Simulation summary

[r2SCAN] Ga5Al2As5Sb2 (space group R3m), +4.5% uniaxial strain along [0001]: average lateral strain = -0.733 %
[PET-OMAD-S (machine-learned potential)] SiSb2Te4 (space group R-3m), R-3m order with 20% unlike pairs (remark: doubtful: it includes the strain energy of another functional's geometry): formation energy per atom = -0.04 eV/atom